GaTlMg2Li2O6 in C2, #5, ε_biax = +0.75% in the (001) plane by r2SCAN => strain energy 1.028 meV/atom, mean in-plane stress (negative in compression) 2.195 GPa
ScLaO2 in R-3m, #166, under an applied pressure of 12 GPa by HISS (remark: without LO-TO splitting) => ω_max(Γ) 693 cm^-1
Pt2Cu3Ni3 in Fmmm by PBEsol+DMFT => largest screened d-shell local moment in the paramagnetic phase 0.408 μB, maximum instantaneous local moment of a d shell 1.042 μB, quasiparticle mass enhancement 1.946
Au5Nb in Cmmm, #65, uniaxial [001] strain of -2.4% by PBEsol => average volume per atom 17 Å³/atom